{"formula": "Au2Pd9Fe", "sg": "P4/mmm", "xc": "r2SCAN", "mean Bader basin volume V_Bader of Fe [Å^3]": 10.6, "mean Bader basin volume V_Bader of Pd [Å^3]": 15.2, "mean Bader basin volume V_Bader of Au [Å^3]": 17.3}
{"formula": "NaKTe", "sg": "Pnma", "xc": "r²SCAN+SOC", "r2SCAN band gap with spin-orbit coupling [eV]": 2.52}
{"formula": "Cs8Au5At", "sg": "I-4", "xc": "r2SCAN", "DOS at the Fermi level (SOC included) [per eV per atom]": 0.86}
{"formula": "Pd3Cd2In2", "sg": "R-3m", "xc": "r2SCAN", "mean Bader basin volume V_Bader of Pd [Å^3]": 19.0, "mean Bader basin volume V_Bader of Cd [Å^3]": 20.0, "mean Bader basin volume V_Bader of In [Å^3]": 17.5}
{"formula": "Au5Cu4Pd2", "sg": "P-1", "xc": "r2SCAN", "Fermi-level density of states [per eV per atom]": 0.28}
{"formula": "MgSr2SbO6", "sg": "Fm-3m", "xc": "r2SCAN", "Sb 5s electron count per atom (filled states)": 0.6, "occupied Sb 5s band centre relative to E_F [eV]": -7.40, "Sb 5p electron count per atom (filled states)": 1.0, "occupied Sb 5p band centre relative to E_F [eV]": -4.23, "O 2p electron count per atom (filled states)": 5.2, "occupied O 2p band centre relative to E_F [eV]": -1.86}
{"formula": "Pt2RhCa8", "sg": "Cm", "xc": "r2SCAN", "DOS at the Fermi level (SOC included) [per eV per atom]": 0.45, "cohesive energy E_c including the spin-orbit interaction [eV atom⁻¹]": 3.40}
{"formula": "AlFe2Ge", "sg": "Pm-3m", "xc": "r2SCAN", "Ge 4p electron count per atom (filled states)": 2.9, "occupied Ge 4p band centre relative to E_F [eV]": -4.96}